First-principles data

Ge on Cu's site in amorphous Cu50Zr50, mean over sites; r2SCAN (remark: not checked against measurements; a learned potential made the glass; some hops end in hardly any well; only 2 sites gave a value; sites were chosen for an easy hop of the host's atom); barrier to hop into a neighbouring Cu vacancy 0.21 eV
cleavage of hydrogen from surface-bound N(CH3)2, with CH3NCH2 and H both staying adsorbed, on NiAl(100) terminated by aluminum; rev-vdW-DF2 (remark: the barrier may be too low, as DFT didn't follow the whole path); C-H distance in the transition state (breaking bond) 1.85 Å; magnitude of the transition state's imaginary frequency (rigid slab) 289 cm-1; net Bader charge on the adsorbate in the transition state -0.94 e; zero-point correction to the forward barrier -0.15 eV
a free-standing (111) film of 5 cation layers cut from cubic (Fm-3m) ZrO2, with 2 × (O replaced by 2 F) on each face per 45 Å² cell; one-shot HSE06 on r²SCAN+rVV10 orbitals and geometries (remark: not checked against measurements; the film left that phase as it relaxed, and what it became depends on the search; the k-mesh can miss a band edge); ionisation energy (mean of both faces) 10.01 eV; electron affinity (mean of both faces) 3.97 eV; calculated band gap (counting any surface states) 6.0 eV
surface obtained by adding 26.7 O atoms per nm² to bare Al(110), recoil ejection of O from the surface, kick along the outward normal to the O atom, which has 2 O-Al bonds to the surface and is outermost, 0.90 nm² cell at 0 K; r2SCAN; mean length of its O-Al bonds to the surface (before the kick) 1.69 Å; Bader charge of the kicked O (before the kick) -1.61 e; mean Bader charge of the Al bonded to it (before the kick) 2.46 e
In-Ga-O in the amorphous phase (In:Ga at. ratio 1:5), O atom (bonded to 1 In and 2 Ga; 3.49 Å from the defect) at interstitial H (charge +1; as a hydroxyl; nearest metals Ga at 2.4 Å, Ga at 2.5 Å, Ga at 2.7 Å, Ga at 2.7 Å and In at 3.5 Å); HSE06 on r²SCAN geometries (remark: such values missed their lab check; a learned potential made the glass; includes a lasting rearrangement of the glass); quadrupole coupling C_Q of ¹⁷O 5.03 MHz
epitaxial Al0.25Ga0.75N on GaN(0001) with no misfit strain relaxation, Ga atom (bonded to 3 N at 1.97 to 2.10 Å and 1 Ga at 2.67 Å; 1.8 Å from the defect's centre; 6.4 Å into the GaN from the interface at the Ga face (0001) of GaN) at an N vacancy (charge -1; 6.2 Å into the GaN from the interface at the N face (000-1) of GaN) in a stack; PBEsol ΔSCF on HSE06 geometries (remark: atoms' shifts narrowly missed their lab check; one small model of the interface; the alloy is an ordered stand-in); core-level Ga 2p binding-energy shift (relative to the same atom without the defect) -0.78 eV; initial-state part of the Ga 2p shift (relative to the same atom without the defect) -0.24 eV; final-state (screening) part of the Ga 2p shift (relative to the same atom without the defect) -0.54 eV
Rh (Fm-3m), randomly placed Cu atoms on Rh sites, 2.9 per 100 lattice sites; PBEsol; root-mean-square displacement of the atoms from their lattice sites 0.01 Å; largest principal strain against the perfect crystal at equal volume (in any cell, uncertain by up to 2 points) 0.1 %
Mo (Im-3m), free-standing 1.18 nm thick (111) film, 13 atomic layers, with 5.8 Cl atoms/nm² adsorbed in an ordered layer on the top face; r2SCAN; density of states at the Fermi level (per atom of the conductor) 0.612 states/(eV atom)
β-Si3N4(0001) covered with NH2 (6.0 nm⁻²) and NH (6.0 nm⁻²), band of the wag of NH2 bonded to Hf and Si (one mode per cell) at the reacting site before the step N-Hf(NH2)(NMe2)2* + NH3 → N-Hf(NH2)2(NMe2)* + HNMe2 (earlier: Hf(NMe2)4 binds at N-H and loses NMe2 as HNMe2, then NH3 replaces the grafted group's NMe2 with NH2, releasing HNMe2), 1.5 nm² cell; r²SCAN+rVV10 (remark: not checked against measurements); infrared intensity (per cell, field normal to the surface) 25 km/mol
argutite (germanium oxide), Cu substituting for Ge, charge +1, spin 2, about C2v symmetry, nucleus: O with 1 Cu at 1.98 Å and 2 Ge at 1.98 to 2.04 Å, 1.98 Å from the atom with the most spin, mean of 2 alike; HSE06; principal ¹⁷O hyperfine value (smallest in size) -2.91 MHz; principal ¹⁷O hyperfine value (middle in size) 12.5 MHz; principal ¹⁷O hyperfine value (largest in size) -84.1 MHz; core-polarization part of the isotropic ¹⁷O hyperfine coupling 31.8 MHz
(10-14) CoCl2, reaction Co* + Cl* + Hdmae(g) → Co(dmae)* + HCl(g) (dmae = 2-dimethylaminoethoxide) at a top Co atom (originally bonded to 5 Cl), 1.49 nm² cell; r²SCAN+rVV10 (remark: not checked against measurements); reaction energy of the ligand's uptake -0.58 eV
P21/c Hf0.5Zr0.5O2 co-doped with 3.12% Y on the cation sublattice and 1.56% F on the anion sublattice, stress-free, one quasi-random Zr16Hf15YO63F cell; HSE06 on r²SCAN+rVV10 geometries (remark: not checked against measurements); calculated band gap (counting any defect levels) 5.4 eV